Q: What does rev-vdW-DF2 give for the reaction between adsorbed cyclo[C(C(C)(CH₂))CHCHCCHCH] and adsorbed O that yields adsorbed cyclo[C(C(C)(CH))CHCHCCHCH] and OH on Ru(101̄1)?
A: The r(C···H) of the scissile bond in the transition structure is 1.46 Å, the forming H-O bond distance at the TS is 1.32 Å, the magnitude of the TS imaginary frequency with the slab atoms held fixed is 1699 cm-1, the net Bader charge of the adsorbate at the transition state is -2.03 e and the ΔZPE‡ (forward) is -0.18 eV.

Q: What does rev-vdW-DF2 give for the reaction cyclo[C(CH2CH3)CH2CH2CH2CH]* → cyclo[C(CH2CH3)CH2CH2CHCH]* + H* on Ir(111)?
A: The r(C···H) of the scissile bond in the transition structure is 1.49 Å, the magnitude of the TS imaginary frequency with the slab atoms held fixed is 690 cm-1, the net Bader charge of the adsorbate at the transition state is -0.03 e and the ΔZPE‡ (forward) is -0.13 eV.